Computed values

wurtzite gallium(III) nitride [P6₃mc], Au interstitial defect (Auᵢ), net spin 0 μB at charge +1 and 1 μB at charge 0, in a metastable form at charge +1 by HSE06 hybrid DFT (remark: from an extrapolated curve; such values missed their lab check) => relaxation energy (charge 0, from the geometry of charge +1) 1.14 eV
surface step CH₂* + O* → CH* + OH* on the (110) face of molybdenum by r2SCAN+rVV10//rev-vdW-DF2 (remark: not checked against measurements) => reaction energy (each species adsorbed separately) 0.32 eV